Calculated properties

When TaNbV₂O₁₀ (Pm) is calculated with HSE, the computed minimum direct band gap is 3.368 eV.

When zirconium titanate (Cmmm) is calculated with GGA-PBEsol, the orientationally averaged effective hole mass (harmonic average) is 1.995 m₀.

When Hf₂ZrS₃Se₃ (P3m1) (under biaxial strain of +1.5% in the (0001) plane) is calculated with r2SCAN+D3(BJ), the orientationally averaged effective hole mass (harmonic average) is 0.295 m₀, the strain energy E_s is 5.219 meV per atom and the average in-plane normal stress (+ tensile, − compressive) is 2.325 GPa.

We ran GGA-PBEsol on LiNO₂ (Imm2) and found that its ε_s is 11.0.

We ran GGA-PBEsol on SnSi4Ge5 (I-4) (-0.8% uniaxial strain along [001]) and found that its average electron effective mass is 0.26 m₀.

We ran GGA-PBE on Cd₆SSe₂Te₃ (C2) and found that its ρ is 6.505 g/cc, its ⟨d_NN⟩ is 2.761 Å, its unit cell dimension a is 7.201 Å, its lattice parameter b is 12.95 Å, its c-axis lattice parameter is 7.267 Å and its conventional unit cell angle β is 110.0 deg.

When NbMoS₃Se (P3m1) is calculated with rev-vdW-DF2, the ΔH_f is -1.03 eV atom⁻¹.

We ran vdW-DF-cx on ZnPbO2 (P4mm) (+1.6% uniaxial strain along [110]) (remark: doubtful: it relaxed to a cell whose proportions differ from the given one's by over 8%) and found that its strain energy E_s is 2.417 meV per atom and its σ (uniaxial, tension positive) is 3.254 GPa.